Formula	Case	Functional	Remark	Result
amorphous In-Zn oxide (In:Zn = 5:1)	O atom (of those within 4 Å) whose 1s level changes most at an O vacancy holding one H (charge +1)	HSE06 ΔSCF on r2SCAN geometries	not checked against measurements; a learned potential made the glass; without the cell's charged background, about 0.2 eV higher per unit of positive charge	mean O 1s binding energy of 6 sites minus that of all O atoms in the defect-free film 0.26 eV; lowest of 6 site-resolved oxygen 1s binding-energy shifts, with the oxygen mean in the defect-free film taken as zero -0.23 eV; O 1s core-level shift (CLS) from the mean O 1s BE of the defect-free film, maximum across 6 sites 0.73 eV
bare Ge(111), with adatoms and rest atoms (2×2)	etch step NF3(g) → F (on 1 Ge) + NF2 (near the surface, with no covalent bond to it) (NF3 breaking its N-F bond), 1.66 nm² cell	HSE06-D3(BJ)//r2SCAN+rVV10	not checked against measurements	adsorption energy of the unreacted molecule (negative = exothermic) -0.15 eV
orthorhombic HfO$_2$ (Pca21, No. 29) with 6.25% of its cations replaced by Y, one (001) cation plane being filled before the adjacent one is started, and 1.56% of its O sites left vacant to balance the charge	stress-free, Hf30Y2O63 cell, single domain, axis 1 the long one and 3 along the polarization as counted from fluorite	DFT (r2SCAN)	not checked against measurements	e33 -1.24 C/m²; e31 -1.62 C/m²; e32 -1.46 C/m²; e15 -0.23 C/m²; e24 0.61 C/m²
gas-phase reaction SiH4 → SiH2 + H2	-	ωB97M(2)//PBE0-D3(BJ)	the same calculation in ωB97M-V missed its lab check on main-group barriers	enthalpy of activation at 298 K for a single step 243.6 kJ mol⁻¹
bare tungsten(110)	reaction [C5H7O2]* + HfCp2Cl2 → Cl* + [C5H7O2]Hf(C5H5)2Cl* (HfCp2Cl2 = dichlorobis(cyclopentadienyl)hafnium) at a full inhibitor layer of acetylacetone (enol) (bound by Hacac → C5H7O2* + ½ H2; 2.7 per nm²), 1.48 nm² cell, gas at 10 Pa	transition-state theory on rev-vdW-DF2//r2SCAN+rVV10	not checked against measurements; an unconfirmed saddle; with estimated vibrations	log k (base 10, k in s⁻¹) for the surface reaction from the adsorbed state at 250 °C -8.6
a free-standing (101) film of 5 cation layers cut from polar orthorhombic (Pca21) Hf0.5Zr0.5O2	polar axis c, Hf and Zr in alternate planes, bare	r2SCAN+rVV10	not checked against measurements; it may have no barrier to the lower form; only metastable	cation interlayer distance d_1,2, counted from the positive polar face 1.343 Å; cation interlayer distance d_2,3, counted from the positive polar face 2.075 Å; cation interlayer distance d_3,4, counted from the positive polar face 1.845 Å; cation interlayer distance d_4,5, counted from the positive polar face 1.602 Å
cubic diamond (carbon)	Ru substitutional, net spin 0 μB at charge 0 and 1 μB at charge -1	HSE06 + one-dimensional multiphonon theory	from an extrapolated curve; such values missed their lab check badly, and real capture can be far faster	direct nonradiative multiphonon electron capture cross section at T = 300 K, initial charge state 0 7.2e-15 cm²; direct nonradiative multiphonon electron capture cross section at T = 150 K, initial charge state 0 9.5e-15 cm²; direct nonradiative multiphonon electron capture cross section at T = 450 K, initial charge state 0 6e-15 cm²; electron trapping coefficient at 300 K via direct multiphonon emission, trap charge state 0 prior to capture 1.2e-07 cm³/s; activation energy of the electron capture cross-section near 300 K, charge state 0 -0.01 eV
silicon incorporated at one Al lattice site 5.3 Å beneath the Al$_3$Ta(110) surface (Al-terminated)	-	rev-vdW-DF2	-	h_Si above the clean-surface top atomic plane -5.35 Å; Si displacement from the ideal lattice site 0.01 Å; distance between Si and the closest Al atom 2.69 Å; distance between Si and the closest Ta atom 2.82 Å; partial charge on Si from Bader analysis -1.23 e; maximum atomic displacement d$_{max}$ in the host 0.05 Å